Formula; Space group; Case; experiment; Functional; Remark; Ionisation energy [eV]
Mg2Ga2S2Se3; P-3m1; 2D sheet, 2 layers; -; rVV10; -; 4.98
La2GaN3; C2/c; (001) surface, 5.9 Å film; -; HISS; -; 4.54
TlSe-type InGaTe2; I4/mcm; (100) surface, 8.3 Å film; -; GGA-PBEsol; -; 4.99
CaS2O6; R3; sheet, 1 layer; -; HSE06+D3; -; 9.30
Sr2CdPAs(110) slab; Cmc21; 12.6 Å film; -; r²SCAN; -; 2.86
lithium tin arsenide (LiSnAs); R-3m; (10-11)-oriented surface, 7.2 Å film; -; GAM; -; 3.60
Cd4ZnSTe4; Imm2; (100) surface, 6.7 Å film; -; HSE; doubtful: the cells may differ in a second way, such as a distortion that only some of them made, so their differences needn't come from the stated change; 5.62
Pb3SnS3Se(11-20) slab; R3m; 6.3 Å film; -; r²SCAN; doubtful: the cell's symmetry or starting geometry may have kept it from a lower structure; 4.46
In3Ga2PSb4; Imm2; (100) surface, 8.8 Å film; -; GGA-PBEsol; -; 4.55
KYO2; P63/mmc; (11-20) surface, 6.9 Å film; -; HSE; -; 3.95
FeSeS(001) slab; P213; 8.3 Å film; -; HSE12; -; 6.25
CuInS2 (copper indium sulfide); Pnma; (110)-oriented surface, 9.2 Å film; CuInS2 (I-42d): ionisation energy 5.05 eV; N12; -; 5.49
Li2ReBr6; P-31m; sheet, 1 layer; -; GGA-PBEsol; not the ground state; 6.44
BaAuSbTe3(010) slab; P21/m; 8.9 Å film; -; HSEsol; -; 4.79
W2MoS4Te2; Cm; 2D sheet, 2 layers; -; r²SCAN+rVV10; doubtful; 3.87
stannite Ag2CdGeSe4(100) slab; I-42m; 14.7 Å film; -; r²SCAN; -; 6.04
scandium silver telluride (ScAgTe2); P-421m; (101)-oriented surface, 15.1 Å film; -; HSE; -; 5.44
Li3Tl2Br5; C2/m; (010) surface, 8.3 Å film; -; r²SCAN; -; 6.51
lanthanum thallium iodide (LaTlI); -; 2D sheet; -; HISS; -; 4.23
strontium scandium copper telluride (SrScCuTe3); Cmcm; (110)-oriented surface, 4.0 Å film; -; GAM; -; 4.53
calcium lanthanum zirconium oxide (CaLa2ZrO6); P21/c; (010)-oriented surface, 6.0 Å film; -; HSE; -; 5.92
Pb5STe4(11-20) slab; R-3m; 4.5 Å film; -; GGA-PBEsol; -; 4.71
HgPtCl6; C2/m; sheet, 2 layers; -; rVV10; -; 6.87
lutetium copper zinc arsenide (LuCuZnAs2); P3m1; (11-20)-oriented surface, 8.1 Å film; -; r²SCAN; -; 4.22
Co2P2O7 (cobalt pyrophosphate); P21/c; (010)-oriented surface, 14.5 Å film; -; r²SCAN; not the ground state; 6.18
GaNbO4; Pnc2; (010) surface, 9.3 Å film; -; HSE; -; 9.89
strontium magnesium selenide (SrMgSe2); R-3m; (10-10)-oriented surface, 9.5 Å film; -; PBEsol+D3; doubtful: the cells may differ in a second way, such as a distortion that only some of them made, so their differences needn't come from the stated change; 4.22
LiMgN (lithium magnesium nitride); F-43m; (110)-oriented surface, 3.5 Å film; -; HSE; -; 3.85
CuF3 (copper(III) fluoride); C2/m; 2D sheet, 2 layers; -; LDA; -; 9.37
AgIBr2(100) slab; C2/m; 11.0 Å film; -; PBEsol+D3(BJ); -; 5.56
Cd5S3SeTe(010) slab; Imm2; 8.5 Å film; -; HISS; -; 6.02
CaZrV2O8; I-4m2; (100) surface, 10.5 Å film; -; LDA+U; -; 7.46